Relaxed structures from a DFT study of these cases:
- a Si dangling bond (backed by two N and one O) with As in place of the Si near the interface of Si4O5N2 on Si(001)
- a Si dangling bond (backed by two N and one O) near the interface of Si4O5N2 on Si(001)

They can include metastable forms and reference structures, such as a clean host or a free molecule. Learned potentials proposed many of the starting structures, and made any amorphous part.

A periodic cell (AsH5N22O54Si153, charge -2), relaxed in r2SCAN:
235
Lattice="11.5491 0 0 0 11.5491 0 -0.5436 -0.5228 28.8671" pbc="T T T"
O 10.904 7.248 0.164
O 0.402 11.32 0.299
O 3.308 11.292 0.347
Si 10.306 11.399 0.503
Si 9.297 3.816 0.578
O 5.147 5.981 0.614
Si 2.201 3.535 0.659
Si 4.559 7.486 0.679
Si 4.944 11.19 0.692
Si 5.195 3.253 0.839
Si 9.461 7.412 1.006
Si 2.261 7.558 1.033
Si 1.845 11.325 1.133
Si 9.558 1.764 1.814
O 5.542 8.031 1.86
Si 1.78 5.496 2.03
Si 9.54 9.554 1.951
Si 5.485 1.427 2.147
Si 5.466 5.197 2.062
Si 1.832 1.808 2.233
Si 9.366 5.487 2.237
Si 5.515 9.613 2.337
Si 1.808 9.398 2.391
Si 7.581 1.71 3.264
Si 11.348 1.846 3.411
Si 11.39 5.542 3.433
Si 7.382 5.587 3.429
Si 7.613 9.629 3.397
Si 3.635 5.538 3.514
Si 11.321 9.44 3.514
Si 3.691 1.711 3.632
Si 3.666 9.537 3.768
Si 7.485 3.635 4.745
Si 7.493 7.594 4.716
Si 7.578 -0.078 4.817
Si 11.339 7.486 4.818
Si 11.351 11.436 4.783
Si 3.685 3.669 4.923
Si 11.366 3.69 4.864
Si 3.677 7.487 4.892
Si 3.63 11.438 5.054
Si 9.398 7.527 6.148
Si 9.468 -0.11 6.196
Si 1.732 3.679 6.241
Si 5.631 3.674 6.221
Si 9.403 3.696 6.169
Si 1.716 7.527 6.196
Si 5.628 7.552 6.186
Si 5.649 11.428 6.215
Si 1.655 11.433 6.253
Si 9.41 5.627 7.545
Si 1.697 9.476 7.532
Si 5.602 9.486 7.539
Si 9.432 9.479 7.512
Si 1.709 1.78 7.613
Si 5.611 1.768 7.59
Si 9.443 1.792 7.572
Si 1.729 5.625 7.581
Si 5.633 5.628 7.553
Si 3.667 1.763 8.918
Si 7.521 1.771 8.939
Si 3.683 5.647 8.917
Si 7.52 5.643 8.947
Si 11.344 5.638 8.93
Si 3.638 9.51 8.863
Si 7.516 9.505 8.899
Si 11.349 9.498 8.902
Si 11.352 1.788 8.96
Si 3.647 7.618 10.248
Si 3.65 -0.155 10.28
Si -0.185 -0.148 10.314
Si 7.501 -0.146 10.313
Si -0.182 3.708 10.296
Si 3.673 3.691 10.256
Si 7.505 3.696 10.27
Si -0.18 7.601 10.268
Si 7.507 7.605 10.269
Si 1.764 3.679 11.634
Si 5.583 3.705 11.626
Si 9.422 3.668 11.605
Si 1.744 7.594 11.649
Si 5.563 7.684 11.606
Si 9.444 7.654 11.598
Si 1.759 -0.148 11.684
Si 5.55 -0.134 11.664
Si 9.435 -0.133 11.665
Si 5.5 5.718 12.842
Si 9.441 5.665 12.791
Si 1.755 5.621 12.947
Si 5.549 1.787 13.022
Si 9.427 1.779 13.034
Si 1.756 1.779 13.056
Si 1.798 9.494 13.082
Si 5.605 9.55 13.108
Si 9.439 9.527 13.064
Si 7.487 5.812 14.012
Si -0.249 5.527 14.17
Si 3.673 5.678 14.335
Si -0.192 1.731 14.401
Si 7.476 1.754 14.375
Si -0.165 9.488 14.396
Si 3.672 1.848 14.46
Si 3.709 9.497 14.533
Si 7.554 9.656 14.506
Si 7.302 3.903 15.255
Si -0.146 7.426 15.499
Si 7.503 7.573 15.571
Si 11.239 3.692 15.682
Si -0.148 -0.174 15.827
Si 3.764 -0.067 15.829
Si 3.584 3.827 15.816
Si 3.721 7.505 15.868
Si 7.644 0.008 16.042
Si 9.073 3.909 16.678
Si 9.467 7.119 16.741
Si 5.63 4.464 16.816
Si 5.766 6.82 16.949
Si 1.657 6.942 16.907
H 1.761 1.727 17.013
Si 1.562 4.438 16.971
Si 1.793 0.232 17.054
Si 5.626 -0.001 17.319
N 9.296 5.462 17.387
Si 9.711 0.026 17.486
O 8.366 2.744 17.66
O 1.38 7.909 18.218
O 5.37 10.151 18.21
O 6.176 3.987 18.314
N 5.74 1.357 18.395
O 1.353 3.763 18.424
N 9.741 7.683 18.372
Si 6.977 2.586 18.535
O 6.291 7.014 18.499
O 9.475 10.287 18.451
O 10.286 1.155 18.559
Si 9.697 6.059 18.921
Si 1.907 0.035 19.409
Si 9.391 8.98 19.397
O 11.13 5.566 19.451
O 3.437 8.737 19.559
Si 4.448 10.019 19.565
N 3.608 -0.03 19.69
N 3.539 2.824 19.738
Si 1.828 8.443 19.678
Si 4.501 1.513 19.753
Si 1.944 3.129 19.82
Si 7.144 7.095 19.878
N 1.095 1.523 19.993
O 7.585 2.318 20.005
N 7.816 8.691 20.011
Si 10.934 1.366 20.06
N 8.494 5.962 20.111
N 1.211 10.055 20.056
O 1.372 7.179 20.674
O 10.389 9.063 20.726
O 7.625 -0.294 20.817
Si 0.488 5.75 20.784
O 5.451 9.74 20.814
O 10.629 0.04 20.94
O 10.233 2.561 20.913
O 1.398 4.382 20.877
H 6.155 6.873 20.933
Si 7.14 1.236 21.14
Si 7.055 9.77 21.079
N 5.465 1.346 21.213
Si -0.087 10.228 21.169
Si 9.044 5.671 21.707
N 10.781 5.888 22.019
Si 9.303 2.706 22.25
O 8.66 4.185 22.211
O 8.061 1.676 22.398
As 4.644 0.349 22.529
O 8.116 6.693 22.566
O 7.347 9.263 22.609
O 0.521 10.335 22.686
Si 7.242 7.813 23.32
O 5.648 7.438 23.384
O 10.18 2.474 23.584
O 4.16 1.71 23.708
H 1.364 4.824 23.696
Si 10.973 6.148 23.71
O 10.785 7.73 24.081
Si 0.973 10.858 24.176
H 7.061 4.373 24.306
N 0.869 5.45 24.32
O 2.462 -0.115 24.438
O 3.229 8.077 24.37
O 9.665 5.515 24.464
O 0.003 0.516 24.631
Si 4.712 7.494 24.704
Si 10.46 1.654 24.939
N 7.838 7.726 24.931
Si 3.571 0.947 25.006
N 7.115 4.921 25.155
N 0.862 9.456 25.157
Si 8.39 6.057 25.308
O 4.609 5.994 25.363
Si 10.891 8.728 25.357
O 9.775 9.892 25.447
O 9.17 0.905 25.585
Si 2.195 8.493 25.574
O 4.783 0.102 25.67
N 5.381 8.573 25.864
O 10.974 2.742 26.009
Si 1.354 5.536 25.973
O 2.99 1.959 26.133
Si 7.062 8.795 26.057
N 7.263 10.518 26.072
Si 5.738 5.105 26.155
O 1.808 7.065 26.246
Si 8.889 11.002 26.247
O 2.493 4.478 26.423
O 10.86 7.886 26.734
O 2.966 9.358 26.694
Si 5.929 -0.157 26.771
N 5.104 3.634 26.796
N 8.865 6.108 26.941
Si 3.403 3.27 27.018
N 0.003 5.229 27.005
Si 4.456 9.049 27.218
O 6.486 1.245 27.368
Si -0.396 3.592 27.358
O 6.291 5.989 27.415
Si 10.449 6.474 27.426
O 7.468 8.334 27.568
O 9.24 11.02 27.836
Si 6.079 2.724 27.944
Si 7.625 6.744 27.949
N 5.15 10.428 27.997
O 0.734 2.814 28.199
O 4.35 7.81 28.23
O 9.906 3.589 28.355
O 7.444 3.419 28.465
H 1.203 7.288 28.544
N 3.196 2.965 28.737

A periodic cell (AsH5N22O54Si153, charge -1, net moment 1 μB), relaxed in r2SCAN:
235
Lattice="11.5491 0 0 0 11.5491 0 -0.5436 -0.5228 28.8671" pbc="T T T"
O 10.903 7.253 0.166
O 0.393 11.326 0.314
O 3.306 11.295 0.354
Si 10.297 11.4 0.502
Si 9.296 3.821 0.579
O 5.144 5.984 0.615
Si 2.198 3.536 0.654
Si 4.557 7.49 0.681
Si 4.942 11.192 0.689
Si 5.195 3.257 0.836
Si 9.459 7.413 1.002
Si 2.258 7.561 1.03
Si 1.841 11.328 1.137
Si 9.555 1.77 1.817
O 5.535 8.029 1.87
Si 1.779 5.499 2.028
Si 9.536 9.554 1.951
Si 5.482 1.432 2.149
Si 5.463 5.202 2.062
Si 1.831 1.811 2.235
Si 9.364 5.492 2.24
Si 5.51 9.614 2.337
Si 1.804 9.399 2.392
Si 7.578 1.709 3.27
Si 11.345 1.85 3.414
Si 11.39 5.543 3.433
Si 7.38 5.589 3.431
Si 7.609 9.631 3.398
Si 3.632 5.54 3.515
Si 11.318 9.442 3.513
Si 3.689 1.712 3.635
Si 3.662 9.54 3.77
Si 7.488 3.637 4.744
Si 7.489 7.596 4.714
Si 7.574 -0.078 4.819
Si 11.34 7.487 4.813
Si 11.348 11.439 4.781
Si 3.685 3.672 4.923
Si 11.367 3.692 4.865
Si 3.678 7.488 4.889
Si 3.625 11.44 5.056
Si 9.397 7.528 6.143
Si 9.466 -0.108 6.195
Si 1.732 3.679 6.242
Si 5.632 3.67 6.218
Si 9.405 3.697 6.17
Si 1.715 7.527 6.193
Si 5.627 7.551 6.186
Si 5.645 11.428 6.216
Si 1.65 -0.113 6.252
Si 9.409 5.629 7.546
Si 1.695 9.477 7.53
Si 5.601 9.486 7.54
Si 9.433 9.479 7.511
Si 1.709 1.78 7.614
Si 5.613 1.767 7.591
Si 9.443 1.792 7.574
Si 1.73 5.626 7.582
Si 5.638 5.627 7.554
Si 3.667 1.762 8.917
Si 7.521 1.77 8.94
Si 3.686 5.644 8.914
Si 11.344 5.64 8.929
Si 3.637 9.51 8.859
Si 7.516 9.503 8.898
Si 11.349 9.497 8.901
Si 11.353 1.788 8.961
Si 7.522 5.641 8.95
Si 3.65 7.618 10.242
Si 3.651 -0.157 10.277
Si -0.182 -0.15 10.311
Si 7.505 -0.148 10.311
Si -0.183 3.708 10.295
Si 3.675 3.689 10.255
Si 7.508 3.694 10.272
Si -0.179 7.602 10.267
Si 7.509 7.604 10.269
Si 1.766 3.679 11.632
Si 5.585 3.704 11.626
Si 9.425 3.666 11.609
Si 1.746 7.591 11.648
Si 5.563 7.683 11.605
Si 9.445 7.651 11.6
Si 1.762 -0.15 11.682
Si 5.552 -0.137 11.661
Si 9.438 -0.135 11.664
Si 5.501 5.717 12.841
Si 9.443 5.663 12.793
Si 1.757 5.619 12.947
Si 5.553 1.784 13.02
Si 9.431 1.776 13.036
Si 1.757 1.777 13.053
Si 1.802 9.492 13.082
Si 5.608 9.548 13.107
Si 9.443 9.526 13.064
Si 7.489 5.812 14.01
Si -0.246 5.523 14.17
Si 3.675 5.677 14.332
Si -0.187 1.727 14.402
Si 7.478 1.75 14.373
Si -0.16 9.484 14.397
Si 3.673 1.846 14.456
Si 3.713 9.495 14.531
Si 7.556 9.654 14.503
Si 7.304 3.901 15.25
Si -0.142 7.422 15.498
Si 7.507 7.572 15.569
Si 11.242 3.687 15.684
Si -0.141 -0.179 15.83
Si 3.767 -0.069 15.828
Si 3.585 3.825 15.81
Si 3.723 7.503 15.866
Si 7.646 0.007 16.044
Si 9.072 3.905 16.678
Si 9.471 7.114 16.742
Si 5.629 4.462 16.808
Si 5.769 6.819 16.946
Si 1.661 6.94 16.909
H 1.768 1.726 17.007
Si 1.566 4.435 16.973
Si 1.799 0.23 17.058
Si 5.626 -0.005 17.322
N 9.297 5.457 17.385
Si 9.715 0.023 17.486
O 8.361 2.739 17.655
O 1.385 7.908 18.217
O 5.361 10.148 18.21
O 6.17 3.984 18.306
N 5.74 1.351 18.404
O 1.367 3.759 18.425
N 9.747 7.678 18.37
O 9.477 10.282 18.446
Si 6.973 2.587 18.531
O 6.292 7.008 18.495
O 10.289 1.155 18.555
Si 9.699 6.053 18.921
Si 1.908 0.032 19.414
O 11.131 5.558 19.45
Si 9.394 8.975 19.394
O 3.437 8.733 19.565
Si 4.447 10.014 19.571
N 3.608 -0.034 19.714
Si 1.827 8.439 19.68
Si 4.503 1.508 19.759
N 3.544 2.819 19.757
Si 1.948 3.127 19.827
Si 7.145 7.089 19.875
N 1.097 1.52 19.995
O 7.578 2.326 20.004
N 7.816 8.687 20.004
Si 10.934 1.365 20.059
N 8.494 5.958 20.109
N 1.21 10.052 20.057
O 1.37 7.175 20.673
O 10.387 9.061 20.725
O 7.625 -0.296 20.813
Si 0.488 5.746 20.785
O 5.455 9.742 20.817
O 10.625 0.038 20.934
O 10.23 2.56 20.909
O 1.398 4.378 20.879
H 6.154 6.871 20.93
Si 7.15 1.236 21.133
Si 7.061 9.764 21.072
N 5.47 1.338 21.227
Si -0.09 10.227 21.168
Si 9.044 5.67 21.708
N 10.78 5.888 22.019
O 8.659 4.184 22.212
Si 9.305 2.707 22.25
O 8.064 1.674 22.396
As 4.648 0.359 22.539
O 8.116 6.696 22.563
O 7.347 9.267 22.607
O 0.517 10.341 22.685
Si 7.242 7.815 23.319
O 5.648 7.444 23.383
O 10.182 2.473 23.583
O 4.163 1.703 23.704
H 1.371 4.837 23.695
Si 10.972 6.15 23.709
O 10.784 7.732 24.08
Si 0.966 10.86 24.177
H 7.061 4.377 24.305
N 0.869 5.453 24.322
O 2.461 -0.11 24.423
O 3.228 8.081 24.37
O 9.665 5.517 24.464
O 0.005 0.52 24.64
Si 4.711 7.496 24.702
Si 10.457 1.656 24.941
N 7.838 7.728 24.93
Si 3.565 0.945 25.009
N 7.114 4.923 25.155
N 0.861 9.459 25.157
Si 8.39 6.058 25.307
O 4.607 5.996 25.361
Si 10.889 8.729 25.356
O 9.774 9.894 25.448
O 9.166 0.907 25.584
Si 2.193 8.495 25.575
O 4.785 0.102 25.662
N 5.38 8.574 25.864
O 10.964 2.746 26.012
Si 1.353 5.54 25.973
O 2.99 1.962 26.13
Si 7.061 8.795 26.056
N 7.261 10.519 26.07
Si 5.737 5.109 26.153
O 1.81 7.067 26.25
Si 8.887 11.004 26.245
O 2.491 4.48 26.426
O 10.86 7.888 26.735
O 2.965 9.361 26.694
Si 5.929 -0.156 26.769
N 5.103 3.637 26.795
N 8.863 6.109 26.941
Si 3.402 3.274 27.017
N 0.003 5.233 27.008
Si 4.455 9.051 27.216
O 6.481 1.247 27.368
Si -0.398 3.596 27.358
O 6.287 5.99 27.417
Si 10.448 6.478 27.425
O 7.466 8.336 27.569
O 9.234 11.023 27.837
Si 6.079 2.727 27.94
Si 7.622 6.745 27.946
N 5.146 10.433 27.996
O 0.73 2.811 28.198
O 4.351 7.818 28.237
O 9.911 3.599 28.368
O 7.444 3.419 28.467
H 1.201 7.29 28.542
N 3.195 2.966 28.737

A periodic cell (AsH5N22O54Si153), relaxed in r2SCAN:
235
Lattice="11.5491 0 0 0 11.5491 0 -0.5436 -0.5228 28.8671" pbc="T T T"
O 10.92 7.291 0.16
O 0.403 11.343 0.305
O 3.311 11.316 0.332
Si 10.308 11.411 0.504
Si 9.306 3.837 0.568
O 5.155 6.015 0.598
Si 4.951 11.237 0.645
Si 2.196 3.556 0.657
Si 4.573 7.523 0.661
Si 5.199 3.279 0.834
Si 9.477 7.44 1.004
Si 2.273 7.581 1.018
Si 1.852 11.345 1.126
Si 9.564 1.784 1.811
O 5.554 8.061 1.846
Si 5.475 5.23 2.045
Si 1.79 5.521 2.024
Si 9.552 9.573 1.959
Si 5.487 1.451 2.14
Si 1.838 1.824 2.232
Si 9.382 5.509 2.228
Si 5.532 9.65 2.301
Si 1.818 9.416 2.382
Si 7.586 1.718 3.263
Si 11.353 1.856 3.411
Si 7.393 5.602 3.418
Si 11.402 5.555 3.43
Si 7.618 9.647 3.392
Si 3.647 5.555 3.506
Si 11.337 9.451 3.514
Si 3.696 1.721 3.632
Si 3.684 9.559 3.747
Si 7.495 3.647 4.734
Si 7.497 7.606 4.706
Si 7.581 -0.068 4.817
Si 11.351 7.496 4.812
Si 11.36 11.446 4.781
Si 3.695 3.683 4.916
Si 11.376 3.699 4.86
Si 3.693 7.506 4.877
Si 3.636 11.445 5.052
Si 9.404 7.531 6.137
Si 9.474 -0.106 6.191
Si 1.742 3.682 6.236
Si 5.641 3.672 6.214
Si 9.411 3.7 6.162
Si 1.729 7.532 6.187
Si 5.637 7.554 6.183
Si 5.654 11.427 6.218
Si 1.662 -0.114 6.253
Si 9.414 5.629 7.539
Si 1.702 9.475 7.532
Si 5.611 9.483 7.546
Si 9.439 9.479 7.508
Si 1.718 1.781 7.612
Si 5.62 1.768 7.59
Si 9.449 1.793 7.569
Si 1.738 5.627 7.577
Si 5.644 5.626 7.55
Si 3.674 1.757 8.918
Si 7.53 1.763 8.939
Si 3.692 5.636 8.913
Si 7.528 5.633 8.947
Si 11.348 5.634 8.924
Si 3.643 9.5 8.865
Si 7.53 9.494 8.903
Si 11.351 9.489 8.901
Si 11.358 1.783 8.957
Si 3.654 7.602 10.248
Si -0.182 -0.157 10.309
Si 3.652 -0.164 10.279
Si 7.515 -0.155 10.313
Si -0.182 3.7 10.293
Si 3.678 3.682 10.258
Si 7.514 3.686 10.272
Si -0.181 7.591 10.268
Si 7.523 7.589 10.273
Si 1.764 3.667 11.633
Si 5.591 3.692 11.625
Si 9.428 3.652 11.614
Si 1.741 7.568 11.648
Si 9.454 7.617 11.62
Si 5.576 7.668 11.603
Si 1.757 -0.163 11.682
Si 5.557 -0.152 11.656
Si 9.446 -0.147 11.675
Si 9.465 5.626 12.831
Si 5.528 5.705 12.841
Si 5.555 1.766 13.012
Si 9.432 1.767 13.049
Si 1.748 5.598 12.957
Si 1.739 1.763 13.055
Si 1.795 9.471 13.074
Si 5.608 9.532 13.104
Si 9.44 9.504 13.067
Si 7.505 5.784 14.038
Si -0.229 5.46 14.232
Si 3.687 5.683 14.304
Si -0.195 1.718 14.431
Si 7.471 1.733 14.378
Si 3.666 1.823 14.433
Si -0.163 9.438 14.393
Si 3.705 9.468 14.519
Si 7.549 9.631 14.506
Si 7.313 3.869 15.282
Si -0.142 7.383 15.518
Si 7.516 7.558 15.587
Si 3.6 3.819 15.744
Si -0.191 -0.222 15.81
Si 3.732 -0.094 15.809
Si -0.286 3.633 15.805
Si 3.726 7.486 15.867
Si 7.618 -0.013 16.048
Si 9.056 3.875 16.739
Si 5.611 4.456 16.801
Si 9.473 7.099 16.771
Si 1.67 6.902 16.912
Si 1.747 0.188 17.02
H 1.733 1.687 17.032
Si 1.668 4.4 17.024
Si 5.769 6.81 16.95
Si 5.58 -0.038 17.299
N 9.274 5.443 17.406
Si 9.672 -0.032 17.479
O 8.307 2.773 17.776
O 1.363 7.862 18.219
O 5.347 10.131 18.22
O 6.044 3.965 18.345
N 5.651 1.358 18.395
N 9.755 7.647 18.412
O 10.229 1.122 18.538
O 1.888 3.738 18.511
O 6.274 6.987 18.508
O 9.456 10.245 18.466
Si 6.901 2.606 18.596
Si 9.685 6.018 18.943
Si 1.831 -0.039 19.355
O 11.117 5.457 19.45
Si 9.372 8.945 19.426
N 3.546 -0.083 19.643
O 3.404 8.684 19.567
Si 4.416 9.957 19.565
Si 4.529 1.371 19.746
Si 1.795 8.387 19.68
Si 7.124 7.068 19.891
Si 10.849 1.327 20.045
N 1.026 1.495 19.956
Si 1.897 3.057 19.983
N 7.785 8.672 20.024
N 1.171 10.003 20.047
O 7.393 2.311 20.102
N 8.474 5.93 20.124
N 3.478 2.569 20.447
O 1.343 7.113 20.669
O 7.548 -0.296 20.833
Si 0.435 5.709 20.805
O 10.362 9.031 20.765
O 5.399 9.716 20.828
O 10.59 -0.001 20.924
O 10.123 2.505 20.898
H 6.13 6.838 20.939
O 1.314 4.304 20.952
Si 7.005 9.749 21.085
Si 7.028 1.194 21.242
Si -0.111 10.2 21.182
N 5.341 1.174 21.298
Si 9.01 5.653 21.73
N 10.746 5.875 22.025
As 3.681 1.331 22.097
O 8.618 4.167 22.231
Si 9.236 2.679 22.269
O 7.969 1.671 22.465
O 8.101 6.705 22.56
O 7.308 9.275 22.618
O 0.547 10.379 22.668
Si 7.231 7.819 23.329
O 5.646 7.424 23.379
O 10.166 2.442 23.561
O 4.059 2.021 23.721
H 1.307 4.778 23.713
Si 10.965 6.165 23.715
O 10.806 7.752 24.064
Si 1.015 10.895 24.161
O 2.527 -0.051 24.346
H 7.069 4.386 24.33
N 0.865 5.465 24.309
O 3.237 8.092 24.344
O 9.654 5.538 24.461
O 0.063 0.56 24.628
Si 4.714 7.507 24.7
Si 10.488 1.671 24.94
N 7.842 7.747 24.929
Si 3.604 1.024 24.965
N 0.89 9.489 25.127
N 7.114 4.948 25.169
Si 8.389 6.082 25.321
Si 10.915 8.757 25.339
O 4.603 6.02 25.381
O 9.799 9.919 25.429
O 4.903 0.212 25.48
O 9.211 0.921 25.601
Si 2.206 8.504 25.551
N 5.386 8.61 25.837
O 11.001 2.788 25.977
Si 1.357 5.548 25.964
Si 7.067 8.823 26.049
N 7.283 10.545 26.042
O 3.032 1.93 26.176
Si 5.738 5.136 26.17
O 1.822 7.076 26.223
Si 8.91 11.015 26.245
O 2.482 4.462 26.391
Si 5.946 -0.102 26.694
O 10.888 7.913 26.714
O 2.969 9.384 26.662
N 5.101 3.664 26.8
N 8.876 6.148 26.946
Si 3.406 3.285 27.027
N 0.011 5.256 27.005
Si 4.46 9.092 27.188
O 6.495 1.288 27.324
Si -0.389 3.617 27.347
O 6.299 6.024 27.421
Si 10.465 6.51 27.423
O 7.462 8.371 27.565
O 9.24 11.013 27.837
Si 6.083 2.748 27.937
N 5.119 10.514 27.916
Si 7.632 6.783 27.954
O 0.731 2.831 28.196
O 4.368 7.872 28.225
O 9.899 3.598 28.326
O 7.439 3.444 28.477
H 1.215 7.306 28.529
N 3.194 2.994 28.743

A periodic cell (AsH5N22O54Si153), relaxed in r2SCAN:
235
Lattice="11.5491 0 0 0 11.5491 0 -0.5436 -0.5228 28.8671" pbc="T T T"
O 10.905 7.244 0.172
O 0.395 11.323 0.307
O 3.305 11.291 0.34
Si 10.3 11.396 0.505
Si 2.211 3.519 0.636
Si 9.299 3.815 0.581
O 5.136 5.983 0.599
Si 4.554 7.491 0.672
Si 4.941 11.199 0.675
Si 5.204 3.252 0.818
Si 9.461 7.408 1.012
Si 2.257 7.559 1.027
Si 1.843 11.322 1.132
Si 9.559 1.765 1.819
O 5.544 8.03 1.85
Si 5.46 5.2 2.047
Si 1.785 5.489 2.014
Si 9.54 9.551 1.954
Si 5.488 1.433 2.14
Si 1.838 1.806 2.229
Si 9.361 5.485 2.243
Si 5.519 9.614 2.321
Si 1.808 9.395 2.39
Si 7.582 1.705 3.269
Si 11.353 1.848 3.411
Si 11.396 5.535 3.425
Si 7.375 5.586 3.427
Si 7.611 9.629 3.396
Si 3.635 5.536 3.507
Si 11.324 9.439 3.514
Si 3.695 1.711 3.629
Si 3.672 9.539 3.759
Si 7.49 3.634 4.742
Si 7.49 7.592 4.711
Si 7.578 -0.081 4.818
Si 11.346 7.481 4.808
Si 11.355 11.437 4.779
Si 3.691 3.67 4.919
Si 11.372 3.689 4.863
Si 3.685 7.486 4.882
Si 3.633 11.437 5.05
Si 9.401 7.523 6.138
Si 9.471 -0.11 6.191
Si 1.738 3.678 6.239
Si 5.636 3.668 6.219
Si 9.409 3.696 6.166
Si 1.722 7.524 6.188
Si 5.631 7.548 6.186
Si 1.658 11.433 6.248
Si 5.65 11.425 6.215
Si 9.414 5.627 7.544
Si 1.701 9.475 7.526
Si 5.607 9.483 7.54
Si 9.438 9.477 7.507
Si 1.715 1.778 7.611
Si 5.618 1.765 7.591
Si 9.447 1.791 7.571
Si 1.737 5.625 7.58
Si 5.645 5.625 7.556
Si 3.672 1.761 8.916
Si 7.528 1.769 8.94
Si 3.692 5.643 8.914
Si 11.349 5.638 8.928
Si 3.642 9.508 8.858
Si 7.524 9.502 8.897
Si 11.354 9.495 8.897
Si 11.358 1.787 8.957
Si 7.531 5.639 8.954
Si 3.656 7.617 10.242
Si -0.177 -0.15 10.308
Si 3.656 -0.158 10.275
Si 7.513 -0.148 10.311
Si -0.178 3.705 10.293
Si 3.681 3.688 10.255
Si 7.518 3.69 10.277
Si -0.174 7.602 10.266
Si 7.519 7.605 10.272
Si 1.77 3.68 11.631
Si 5.591 3.704 11.625
Si 9.436 3.661 11.618
Si 1.751 7.591 11.647
Si 5.571 7.682 11.605
Si 9.455 7.653 11.606
Si 1.766 -0.15 11.68
Si 5.558 -0.137 11.658
Si 9.447 -0.135 11.668
Si 5.508 5.716 12.842
Si 9.451 5.662 12.797
Si 1.758 5.62 12.945
Si 5.56 1.783 13.017
Si 1.761 1.777 13.051
Si 9.444 1.768 13.051
Si 1.807 9.494 13.08
Si 5.616 9.549 13.104
Si 9.457 9.532 13.073
Si 7.496 5.808 14.012
Si -0.24 5.524 14.176
Si 3.677 5.684 14.327
Si -0.168 1.726 14.422
Si 7.481 1.749 14.378
Si 3.678 1.857 14.448
Si -0.144 9.488 14.411
Si 3.719 9.492 14.525
Si 7.562 9.652 14.503
Si 7.308 3.898 15.256
Si -0.137 7.423 15.506
Si 7.511 7.572 15.568
Si 11.245 3.691 15.696
Si 3.784 -0.064 15.811
Si 3.581 3.834 15.804
Si -0.109 -0.182 15.863
Si 3.724 7.507 15.866
Si 7.66 0.003 16.051
Si 9.073 3.907 16.686
Si 9.472 7.116 16.741
Si 5.624 4.473 16.798
Si 5.77 6.826 16.941
Si 1.666 6.95 16.916
Si 1.569 4.446 16.977
Si 1.851 0.243 17.089
H 1.819 1.736 17.07
Si 5.627 0.003 17.312
N 9.293 5.461 17.39
Si 9.725 0.025 17.493
O 8.358 2.752 17.689
O 1.399 7.927 18.227
O 6.144 3.994 18.311
O 5.286 10.2 18.253
N 5.722 1.36 18.41
O 1.389 3.761 18.434
N 9.743 7.683 18.375
Si 6.962 2.612 18.536
O 6.284 7.021 18.497
O 9.468 10.296 18.468
O 10.293 1.163 18.566
Si 9.694 6.057 18.923
Si 9.384 8.977 19.393
Si 1.886 0.045 19.462
O 11.127 5.558 19.453
O 3.42 8.749 19.63
Si 4.436 10.009 19.628
Si 4.517 1.539 19.731
Si 1.805 8.445 19.699
N 3.538 2.821 19.805
Si 1.936 3.147 19.847
N 3.594 -0.011 19.914
Si 7.136 7.088 19.876
N 1.086 1.535 20.03
O 7.519 2.353 20.032
N 7.803 8.695 20.006
Si 10.915 1.376 20.073
N 8.488 5.961 20.112
N 1.189 10.065 20.078
O 1.351 7.185 20.687
O 10.366 9.064 20.735
O 7.597 -0.277 20.837
Si 0.472 5.753 20.793
O 10.605 0.049 20.949
O 10.2 2.569 20.913
O 1.395 4.389 20.894
H 6.145 6.875 20.932
O 5.454 9.762 20.867
Si 7.073 9.763 21.091
Si 7.151 1.255 21.16
Si -0.122 10.231 21.182
N 5.451 1.329 21.257
Si 9.036 5.679 21.713
N 10.771 5.887 22.022
O 8.646 4.194 22.227
As 4.404 0.351 22.314
Si 9.301 2.724 22.271
O 8.048 1.693 22.423
O 8.116 6.717 22.555
O 7.35 9.287 22.628
O 0.489 10.342 22.695
Si 7.246 7.821 23.333
O 5.651 7.456 23.377
O 4.115 1.585 23.56
O 10.192 2.462 23.583
H 1.373 4.847 23.686
Si 10.967 6.147 23.715
O 10.775 7.729 24.078
Si 0.94 10.84 24.19
H 7.068 4.385 24.296
N 0.863 5.451 24.319
O 2.462 -0.155 24.379
O 3.227 8.078 24.357
O 9.66 5.512 24.462
O 0.026 0.529 24.661
Si 4.71 7.494 24.698
N 7.842 7.726 24.937
Si 3.563 0.889 24.97
Si 10.458 1.655 24.951
N 7.115 4.926 25.149
N 0.855 9.442 25.159
O 4.608 5.994 25.35
Si 8.392 6.054 25.317
Si 10.882 8.715 25.363
O 9.78 9.891 25.447
O 4.841 0.1 25.554
O 9.166 0.895 25.573
Si 2.193 8.481 25.568
N 5.378 8.576 25.855
O 3.032 1.958 26.047
O 10.947 2.752 26.015
Si 1.353 5.529 25.971
Si 5.739 5.111 26.148
Si 7.06 8.788 26.064
N 7.267 10.51 26.059
O 1.823 7.054 26.246
Si 8.891 10.997 26.249
O 2.489 4.453 26.394
Si 5.933 -0.159 26.739
O 10.863 7.876 26.738
O 2.963 9.368 26.671
N 5.109 3.632 26.774
N 8.866 6.104 26.948
Si 3.414 3.261 26.99
N 0.009 5.227 27.01
Si 4.448 9.054 27.206
O 6.47 1.251 27.322
Si -0.394 3.592 27.367
O 6.289 5.989 27.411
Si 10.452 6.467 27.436
O 7.46 8.332 27.576
O 9.232 11.021 27.837
Si 6.089 2.726 27.924
Si 7.623 6.74 27.956
N 5.124 10.456 27.959
O 0.744 2.792 28.177
O 4.345 7.824 28.226
O 7.465 3.403 28.439
O 9.932 3.605 28.392
H 1.2 7.292 28.539
N 3.204 2.936 28.703
